DFT results

Ir3Rh (C2/m), (010) surface, 6.8 Å film
functional: PBEsol
work function: 4.79 eV

orthorhombic YAlSi(110) surface (Cmcm, No. 63), 7.4-Å-thick slab
functional: PBEsol
mean distance to the nearest neighbour: 2.677 Å
distance between the film's outermost nuclei: 6.698 Å
shortest distance between two atoms: 2.561 Å